formula	theory	remark	n-type barrier height [eV]	p-type barrier height [eV]
HfC in contact with 6H-SiC (0001)	r2SCAN with HSE06 band edges	this method failed its lab check	1.20	1.71
CoAsS (010) covered by MgAg (111)	r2SCAN+rVV10 with HSE06 band edges	this method failed a lab check: a barrier's change between two metals on one substrate	0.79	0.99
Mg2Y in contact with InAlP2 (110)	r2SCAN with HSE06 band edges	this method failed its lab check	0.79	1.44
P63/mmc Zr(0001) on R-3c FeBO3(0001)	r2SCAN+rVV10 with HSE06 band edges	this method failed a lab check: a barrier's change between two metals on one substrate	0.98	2.75